{"compound": "CaKNaSn", "space_group": "No. 129", "method": "r²SCAN", "V/N [Å³/atom]": 31.3}